Within r2SCAN, FeRh₆Al₅ (space group Cmmm, No. 65) is found to have a net magnetic moment μ of 0.00 μB per atom.
MnCoNiSi (space group F-43m, No. 216) was studied in r2SCAN, where its net magnetic moment μ equals 1.47 μB per atom.
Within r²SCAN+U, MgTi₁₁O₂₀ (space group Cm, No. 8) is found to have a net magnetic moment μ of 0.00 μB per atom.
Within r²SCAN+rVV10, Cs₂TaCl₆ (space group Fm-3m, No. 225) is found to have a net magnetic moment μ of 0.11 μB per atom.
Sc₃Al₂ (space group P4₂/mnm, No. 136) was studied in r2SCAN, where its net magnetic moment μ equals 0.00 μB per atom.
Y₁₂Co₆Pb (space group Im-3, No. 204) was studied in r2SCAN, where its net magnetic moment μ equals 0.03 μB per atom.
TiFe₃C (space group Pm-3m, No. 221) was studied in r2SCAN, where its net magnetic moment μ equals 0.35 μB per atom.
InAlVF₆ (space group P312, No. 149) was studied in r²SCAN+U, where its net magnetic moment μ equals 0.33 μB per atom.
Within r2SCAN, Ra₂EuBiO₆ (space group C2/m, No. 12) is found to have a net magnetic moment μ of 0.00 μB per atom.
Within r²SCAN+rVV10, RbLi₂PuI₆ (space group R3, No. 146) is found to have a net magnetic moment μ of 0.50 μB per atom.
PbCe₂Br₈ (space group C2/m, No. 12) was studied in r²SCAN+rVV10, where its net magnetic moment μ equals 0.00 μB per atom.
Within r2SCAN, Cu₂O₂F (space group C2/c, No. 15) is found to have a net magnetic moment μ of 0.00 μB per atom.
Ti₄BiSb (space group Cmmm, No. 65) was studied in r2SCAN, where its net magnetic moment μ equals 0.27 μB per atom.
ScHfAl₂ (space group Cmmm, No. 65) was studied in r2SCAN, where its net magnetic moment μ equals 0.00 μB per atom.
Within r²SCAN+U, La₃Fe₂O₁₀ (space group C2/m, No. 12) is found to have a net magnetic moment μ of 0.47 μB per atom.
Within r2SCAN, Sc₈GaSn₂ (space group C2/m, No. 12) is found to have a net magnetic moment μ of 0.18 μB per atom.